{"compound": "the reaction acac* + N2H4* → Hacac* + NH2NH* on Mo(321)", "system": "Hacac: acetylacetone (enol), acac: acetylacetonate", "method": "rev-vdW-DF2", "N-H bond length in the transition state (breaking bond) [angstrom]": 1.43, "O-H bond length in the transition state (forming bond) [angstrom]": 1.18, "magnitude of the TS imaginary frequency with the slab atoms held fixed [1/cm]": 897, "Q_ads^TS (Bader, net) [e]": -1.65, "change in forward activation energy on including zero-point energy [eV]": -0.15}
{"compound": "the reaction MoO(NH2)Cl3* → MoO(NH)Cl3* + H* on Mo/N-terminated β-Mo2N(001)", "method": "rev-vdW-DF2", "N-H bond length in the transition state (breaking bond) [angstrom]": 1.39, "magnitude of the TS imaginary frequency with the slab atoms held fixed [1/cm]": 1306, "Q_ads^TS (Bader, net) [e]": -1.61, "change in forward activation energy on including zero-point energy [eV]": -0.21}